Crystal; Case; Theory; Remark; Bond length Hf-I [Å]; Bond length Hf-Cl (to the surface) [Å]; Height above the adsorbate-free surface's top heavy atom [Å]
Si(100)-(2×1), with one Cl on each dimer atom; "Hf atom (in HfI3; bonded to 3 I, and to Cl of the surface) of reacted HfI4 (split into ClHfI3 (with Cl from the slab, with no bond to the surface) and I (on Si)), coverage 0.85 per nm²"; r2SCAN+rVV10; other products may be lower; 2.66; 2.30; 4.0